Crystal; Symmetry; Functional; Result
Ta-Pd-Pt compound TaPd2Pt; I4/mmm; r²SCAN; bulk modulus 248 GPa
FeRh2; Cmmm; r²SCAN; "field gradient Vzz (Fe) 0.28 ×10²¹ V/m²; field gradient's asymmetry (Fe) 0.21"
CrGeSe3; R-3; r2SCAN+rVV10; elastic constant (C15) -4.8 GPa
vanadium molybdenum indium carbide V4Mo2In3C3; C2/c; r²SCAN; "electrons per atom (filled shells, In 5p) 2.3; band centre from the Fermi level (filled shells, In 5p) -3.74 eV; electrons per atom (filled shells, C 2p) 3.2; band centre from the Fermi level (filled shells, C 2p) -4.99 eV"
Mg-Ni-Ir-Ga compound MgNiIr4Ga2; P4/mmm; r²SCAN; bulk modulus 232 GPa
rubidium indium hydride RbInH2; Pnma; r²SCAN; "electrons per atom (filled shells, H 1s) 1.2; band centre from the valence band top (filled shells, H 1s) -3.61 eV"
Sr4GeTeBr2; P2/m; r2SCAN+rVV10; "mean Bader basin volume (Sr) 21.8 Å³; mean Bader basin volume (Ge) 50.6 Å³; mean Bader basin volume (Te) 52.7 Å³; mean Bader basin volume (Br) 44.3 Å³"
lithium silver ruthenium chloride LiAgRuCl6; P-31c; r²SCAN; distance to the next valence band of its spin 0.39 eV
alpha-ZrNBr; -; r2SCAN+rVV10; "field gradient Vzz (Zr) 9.09 ×10²¹ V/m²; field gradient's asymmetry (Zr) 0.38; quadrupole coupling size (Zr) 38.7 MHz; highest NQR line (Zr) 11.3 MHz; field gradient Vzz (N) 0.56 ×10²¹ V/m²; field gradient's asymmetry (N) 0.45"
PtO2N2; R-3m; r2SCAN+rVV10; "electron density of states mass 12 m_e; effective density of conduction states at 300 K 1.1e+21 per cm³; distance to the next conduction band 0.83 eV; hole mass 4.1 m_e; hole density of states mass 16 m_e; effective density of valence states at 300 K 1.6e+21 per cm³"
cesium lithium manganese sulfide CsLiMnS2; I-4m2; r²SCAN; "mean Bader charge (Cs) 0.81 e; mean Bader charge (Li) 0.87 e; mean Bader charge (Mn) 1.12 e; mean Bader charge (S) -1.40 e"
zirconium aluminum carbide Zr5Al2C3; R-3m; r²SCAN; "permittivity at 633 nm (ε1) 3.6; permittivity at 633 nm (ε2) 14"
Zr3GaAl3; C2/m; r²SCAN; "absorption of a small sphere in water (400 to 700 nm) 14 μm²/μm³; absorption of a small sphere in water (700 to 1350 nm) 6.1 μm²/μm³"
Sr2BiSbO6; C2/m; r²SCAN; "electron mass (at 6° from the normal to the ab plane) 0.42 m_e; electron mass (along b) 0.44 m_e; electron mass (at 6° from a) 0.48 m_e"
zirconium beryllium silicide ZrBeSi; P63/mmc; r²SCAN; field gradient's asymmetry (Si) 0.00
yttrium cobalt gold oxide YCo4Au3O12; Im-3; r2SCAN+U; "shear modulus 137 GPa; Young's modulus 345 GPa; Poisson ratio 0.26; density 9.39 g/cm³; hydrostatic bulk modulus 238 GPa; universal anisotropy index 0.01"